DFT results

We ran r²SCAN with spin–orbit coupling on Cs3RbCd2Ge2 in Pm and found that its spin-splitting energy ΔE (VB) is 0.00 meV, its valence-band spin-splitting strength αv is 0.07 eV Å, its spin-orbit-induced spin splitting in the conduction band is 0.00 meV and its spin-splitting parameter α of the conduction band is 0.06 eV Å.
When AgZrO(AsO4) in C2/c is calculated with r²SCAN with spin–orbit coupling, the spin-splitting energy ΔE (VB) is 0.00 meV, the valence-band spin-splitting strength αv is 0.00 eV Å, the spin-orbit-induced spin splitting in the conduction band is 0.00 meV and the spin-splitting parameter α of the conduction band is 0.00 eV Å.
We ran r²SCAN with spin–orbit coupling on ThS3 in P2_1/m and found that its spin-splitting energy ΔE (VB) is 0.00 meV, its valence-band spin-splitting strength αv is 0.00 eV Å, its spin-orbit-induced spin splitting in the conduction band is 0.00 meV and its spin-splitting parameter α of the conduction band is 0.00 eV Å.
When NaAg2F3 in Pmmn is calculated with r²SCAN with spin–orbit coupling, the spin-splitting energy ΔE (VB) is 0.00 meV, the valence-band spin-splitting strength αv is 0.00 eV Å, the spin-orbit-induced spin splitting in the conduction band is 0.00 meV and the spin-splitting parameter α of the conduction band is 0.00 eV Å.